amorphous oxide of Ga and Zn in the atomic ratio 1:2, O atom (bonded to 1 Ga and 3 Zn; 2.93 Å from the defect) at an O vacancy (charge 0; the missing O was bonded to 4 Zn; nearest metals Zn at 1.7 Å, Zn at 1.8 Å, Zn at 2.0 Å, Zn at 3.1 Å and Zn at 3.3 Å); r2SCAN meta-GGA (remark: such values missed their lab check; a learned potential made the glass); ¹⁷O quadrupolar coupling constant C_Q: 4.19 MHz; asymmetry parameter of the nuclear quadrupole interaction: 0.42
amorphous oxide of In and Zn in the atomic ratio 5:1, O atom (bonded to 4 In; 3.04 Å from the defect) at an O vacancy holding two H (charge 0; as two H on metals; the missing O was bonded to 2 In and 1 Zn; nearest metals Zn at 1.9 Å, In at 2.2 Å, In at 2.4 Å, Zn at 3.2 Å and In at 3.4 Å); HSE06 on r2SCAN geometries (remark: such values missed their lab check; a learned potential made the glass; the structure isn't a minimum in HSE06); ¹⁷O quadrupolar coupling constant C_Q: 2.20 MHz
amorphous Ga-Zn oxide (Ga:Zn = 5:1), O atom (bonded to 3 Ga; 3.24 Å from the defect) at interstitial H (charge -1; as a hydroxyl; nearest metals Zn at 2.3 Å, Ga at 2.3 Å, Ga at 2.4 Å, Ga at 2.7 Å and Ga at 3.0 Å); HSE06 on r2SCAN geometries (remark: such values missed their lab check; a learned potential made the glass; metals trap two of the electrons; includes a lasting rearrangement of the glass); ¹⁷O quadrupolar coupling constant C_Q: 4.37 MHz
amorphous oxide of In and Zn in the atomic ratio 1:2, O atom (bonded to 2 In and 2 Zn; 3.54 Å from the defect) at interstitial H (charge -1; as a hydroxyl; nearest metals Zn at 2.2 Å, In at 2.5 Å, Zn at 2.5 Å, Zn at 2.6 Å and Zn at 2.7 Å); HSE06 on r2SCAN geometries (remark: such values missed their lab check; a learned potential made the glass; it may ionize in a larger cell; metals trap two of the electrons, and in HSE06 such forms are almost never as stable as charge +1; includes a lasting rearrangement of the glass); ¹⁷O quadrupolar coupling constant C_Q: 1.70 MHz
glassy InGaZnO₄, O atom (bonded to 1 In and 2 Ga; 3.61 Å from the defect) at an O vacancy (charge +2; the missing O was bonded to 1 In and 2 Zn; nearest metals Zn at 2.0 Å, In at 2.2 Å, Zn at 2.4 Å, Ga at 2.7 Å and Ga at 2.7 Å); r2SCAN meta-GGA (remark: such values missed their lab check; a learned potential made the glass); ¹⁷O quadrupolar coupling constant C_Q: 4.50 MHz; asymmetry parameter of the nuclear quadrupole interaction: 0.60
amorphous 2:1:3 indium-gallium-zinc oxide, O atom (bonded to 2 In and 1 Zn; 1.84 Å from the defect) at interstitial H (charge +1; as a hydroxyl; nearest metals Zn at 2.3 Å, Ga at 2.5 Å, Ga at 2.6 Å, In at 2.6 Å and In at 2.9 Å); LAK on r2SCAN geometries (remark: such values missed their lab check; a learned potential made the glass; the sign means little, as η is near 1); ¹⁷O quadrupolar coupling constant C_Q: -3.75 MHz
amorphous In-Zn oxide (In:Zn = 2:1), O atom (bonded to 2 In and 1 Zn; 3.75 Å from the defect) at interstitial H (charge -1; as a hydroxyl; nearest metals Zn at 2.4 Å, Zn at 2.7 Å, Zn at 2.7 Å, In at 2.8 Å and In at 2.9 Å); r2SCAN meta-GGA (remark: such values missed their lab check; a learned potential made the glass; it may ionize in a larger cell; metals trap two of the electrons, and in HSE06 such forms are almost never as stable as charge +1; includes a lasting rearrangement of the glass); ¹⁷O quadrupolar coupling constant C_Q: 5.12 MHz; asymmetry parameter of the nuclear quadrupole interaction: 0.58
amorphous oxide of In and Zn in the atomic ratio 1:3, O atom (bonded to 1 In and 3 Zn; 3.19 Å from the defect) at an O vacancy holding one H (charge +1; as H on metal; the missing O was bonded to 4 Zn; nearest metals Zn at 1.9 Å, Zn at 2.0 Å, Zn at 2.0 Å, Zn at 3.0 Å and Zn at 3.5 Å); HSE06 on r2SCAN geometries (remark: such values missed their lab check; a learned potential made the glass); ¹⁷O quadrupolar coupling constant C_Q: 2.33 MHz
amorphous 3:1:1 indium-gallium-zinc oxide, O atom (bonded to 4 In; 3.31 Å from the defect) at an O vacancy holding one H (charge +1; as H on metal; the missing O was bonded to 4 In; nearest metals In at 2.1 Å, In at 2.2 Å, In at 2.6 Å, In at 2.6 Å and In at 3.7 Å); LAK on r2SCAN geometries (remark: such values missed their lab check; a learned potential made the glass); ¹⁷O quadrupolar coupling constant C_Q: -4.32 MHz
amorphous oxide of In and Ga in the atomic ratio 1:2, O atom (bonded to 1 In and 3 Ga; to 3 Ga without the defect; 3.11 Å from the defect) at interstitial H (charge -1; as a hydroxyl; nearest metals Ga at 2.5 Å, Ga at 2.5 Å, Ga at 2.5 Å, Ga at 2.6 Å and In at 2.8 Å); r2SCAN meta-GGA (remark: such values missed their lab check; a learned potential made the glass; metals trap two of the electrons, and in HSE06 such forms are almost never as stable as charge +1; includes a lasting rearrangement of the glass); ¹⁷O quadrupolar coupling constant C_Q: -2.47 MHz; asymmetry parameter of the nuclear quadrupole interaction: 0.88
amorphous 5:1:6 indium-gallium-zinc oxide, O atom (bonded to 2 In and 1 Zn; to 3 In and 1 Zn without the defect; 2.70 Å from the defect) at an O vacancy (charge +2; the missing O was bonded to 2 In and 2 Zn; nearest metals Zn at 2.1 Å, In at 2.2 Å, In at 2.3 Å, Zn at 2.4 Å and Zn at 3.2 Å); HSE06 on r2SCAN geometries (remark: such values missed their lab check; a learned potential made the glass); ¹⁷O quadrupolar coupling constant C_Q: 4.55 MHz
amorphous oxide of Ga and Zn in the atomic ratio 1:1, O atom (bonded to 1 Ga and 2 Zn at 1.80 to 1.94 Å), quenched sample no. 6, free of defects; HSE06 on r2SCAN geometries (remark: such values missed their lab check; a learned potential made the glass; the sign means little, as η is near 1); ¹⁷O quadrupolar coupling constant C_Q: 4.04 MHz